Simulation summary

Compound	Case	Theory	Remark	Result
amorphous Si₃N₄ film surface with NH₂ and NH site densities of 4.3 and 4.3 nm⁻², respectively	reaction N-H* + Hf(MeCp)2Me(OMe) → N-Hf(MeCp)2(OMe)* + CH4 (Hf(MeCp)2Me(OMe) = methoxo(methyl)bis(methylcyclopentadienyl)hafnium) at a full inhibitor layer of acetic acid (bound by AcOH + NH2* → C2H3O2* + NH3; 4.3 per nm²), less one molecule per cell,, 1.16 nm² surface unit cell, gas-phase pressure of 10 Pa	transition-state theory on ωB97M-V//r²SCAN+rVV10	not checked against measurements; a spectator ligand has slipped on or left its metal; its edge-sharing tetrahedra may be unusually reactive; one patch of a glass that a learned potential made; the slab has a lower form; with estimated vibrations	common logarithm of the net per-site reaction rate in s⁻¹ at 150 °C, competition from other reactions ignored -17.2; common logarithm of the net per-site reaction rate in s⁻¹ at 250 °C, competition from other reactions ignored -14.8; common logarithm of the net per-site reaction rate in s⁻¹ at 350 °C, competition from other reactions ignored -13.2
methylated amorphous SiO2 (a model of SiOCH), with 2.8 Si-CH3 and 1.4 OH per nm², carrying the product of O-H* + RuCpEt(CO)2 → O-RuEt(CO)2* + CpH	reaction RuEt(CO)2* + H2 → RuH(CO)2* + C2H6, 1.45 nm² surface unit cell, gas-phase pressure of 10 Pa	transition-state theory on r²SCAN+rVV10	not checked against measurements; one patch of a glass that a learned potential made; the adsorbed molecule has a nearly broken bond; the slab may have a lower form	common logarithm of the net per-site reaction rate in s⁻¹ at 150 °C, competition from other reactions ignored 1.5; common logarithm of the net per-site reaction rate in s⁻¹ at 250 °C, competition from other reactions ignored 1.5; common logarithm of the net per-site reaction rate in s⁻¹ at 350 °C, competition from other reactions ignored 1.6; common logarithm of the net per-site reaction rate in s⁻¹ at 450 °C, competition from other reactions ignored 1.6
OH-terminated amorphous Al₂O₃ (7.2 OH nm⁻²)	reaction O-H* + WCl5 → O-WCl4* + HCl at a full inhibitor layer of bis(dimethylamino)dimethylsilane (bound by SiMe2(NMe2)2 + H* → SiC4H12N* + C2H7N; 1.8 per nm²), 1.11 nm² surface unit cell, gas-phase pressure of 10 Pa	transition-state theory on HSE06-D3(BJ)//r²SCAN+rVV10	not checked against measurements; from a constrained structure, not a true saddle; one patch of a glass that a learned potential made; the slab has a lower form; the top may be a constrained point on the way into the layer; with estimated vibrations	common logarithm of the net per-site reaction rate in s⁻¹ at 250 °C, competition from other reactions ignored 3.0; common logarithm of the net per-site reaction rate in s⁻¹ at 400 °C, competition from other reactions ignored 2.1; common logarithm of the net per-site reaction rate in s⁻¹ at 550 °C, competition from other reactions ignored 1.7
bare W(110) slab	reaction HfCpCl3 → C5H4Cl3Hf* + H* (by C-H scission; HfCpCl3 = trichloro(cyclopentadienyl)hafnium) at a full inhibitor layer of butanethiol (bound by BuSH → C4H9* + S* + ½ H2; 2.7 per nm²), 1.48 nm² surface unit cell, gas-phase pressure of 10 Pa	transition-state theory on r²SCAN+rVV10	not checked against measurements; assumes that the H is carried off; the inhibitors move aside, over an unknown barrier; with estimated vibrations	common logarithm of the net per-site reaction rate in s⁻¹ at 150 °C, competition from other reactions ignored -7.6; common logarithm of the net per-site reaction rate in s⁻¹ at 250 °C, competition from other reactions ignored -6.5; common logarithm of the net per-site reaction rate in s⁻¹ at 350 °C, competition from other reactions ignored -5.7
bare Ru(0001) slab	reaction RuCp2 → C10H9Ru* + H* (by C-H scission; RuCp2 = bis(cyclopentadienyl)ruthenium) at a full inhibitor layer of acetylacetone (enol) (bound by Hacac → C5H7O2* + ½ H2; 2.5 per nm²), 1.57 nm² surface unit cell, gas-phase pressure of 10 Pa	transition-state theory on optB88-vdW//r²SCAN+rVV10	not checked against measurements; assumes that the H is carried off; the inhibitors move aside, over an unknown barrier; with estimated vibrations	common logarithm of the net per-site reaction rate in s⁻¹ at 150 °C, competition from other reactions ignored -5.2; common logarithm of the net per-site reaction rate in s⁻¹ at 250 °C, competition from other reactions ignored -4.2; common logarithm of the net per-site reaction rate in s⁻¹ at 350 °C, competition from other reactions ignored -3.6
OH-terminated amorphous HfO₂ (6.7 OH nm⁻²)	reaction C4H10O3P* + H2O → BuPO3H2 + OH* at a full inhibitor layer of butylphosphonic acid (bound by BuPO3H2 + OH* → PC4H10O3* + H2O; 3.3 per nm²), 1.19 nm² surface unit cell, gas-phase pressure of 10 Pa	transition-state theory on rev-vdW-DF2//r²SCAN+rVV10	r2SCAN+rVV10 missed its lab check on layers' densities and losses; includes a rearrangement of the surface; one patch of a glass that a learned potential made; the loss may only thin the layer; the saddle may be that of another motion	common logarithm of the net per-site reaction rate in s⁻¹ at 150 °C, competition from other reactions ignored -13.7; common logarithm of the net per-site reaction rate in s⁻¹ at 250 °C, competition from other reactions ignored -9.3; common logarithm of the net per-site reaction rate in s⁻¹ at 350 °C, competition from other reactions ignored -6.3; common logarithm of the net per-site reaction rate in s⁻¹ at 450 °C, competition from other reactions ignored -4.2